Compound; Space group; Case; Functional; Result
LaEuP2O8; I-4m2; +2% biaxial strain in the (110) plane, other dimensions held; DFT-PBEsol; "mean distance to the nearest neighbour 1.708 Å; shortest distance from O to its first shell of neighbours 1.557 Å; longest distance from O to its first shell of neighbours 1.560 Å"
CoNiC2O6; R-3; +1.6% biaxial strain in the (10-10) plane, other dimensions held; DFT-PBE; "mean distance to the nearest neighbour 1.464 Å; shortest distance from Ni to its first shell of neighbours 2.104 Å; longest distance from Ni to its first shell of neighbours 2.135 Å"
WTiSe3Te; -; 2D form, both in-plane lattice constants changed by -0.75%; DFT-PBE; "mean distance to the nearest neighbour 2.583 Å; height between the outermost atoms 3.545 Å; shortest distance from W to its first shell of neighbours 2.554 Å; longest distance from W to its first shell of neighbours 2.736 Å"
Ba2YInSe5; Cmc2_1; (001) plane strained biaxially by +4.5%, remaining dimensions unchanged; DFT (r2SCAN); "mean distance to the nearest neighbour 2.849 Å; shortest distance from Se to its first shell of neighbours 2.544 Å; longest distance from Se to its first shell of neighbours 3.027 Å"
Fe4Co; Fmmm; +2.25% shear strain between [100] and [010]; DFT-PBEsol; "mean distance to the nearest neighbour 2.395 Å; shortest distance from Fe to its first shell of neighbours 2.395 Å; longest distance from Fe to its first shell of neighbours 2.446 Å"
zinc-blende BeS; F-43m; +1.5% uniaxial strain along [001], other dimensions held; DFT (r2SCAN); "mean distance to the nearest neighbour 2.121 Å; shortest distance from Be to its first shell of neighbours 2.121 Å; longest distance from Be to its first shell of neighbours 2.121 Å"
W6MoN7; P-6m2; (11-20) plane strained biaxially by +3%, remaining dimensions unchanged; DFT-PBEsol; "mean distance to the nearest neighbour 2.200 Å; shortest distance from N to its first shell of neighbours 2.156 Å; longest distance from N to its first shell of neighbours 2.380 Å"
BaCaMg2Zn2; Amm2; +2% biaxial strain in the (100) plane, other dimensions held; DFT-PBE; "mean distance to the nearest neighbour 3.090 Å; shortest distance from Mg to its first shell of neighbours 2.904 Å; longest distance from Mg to its first shell of neighbours 3.689 Å"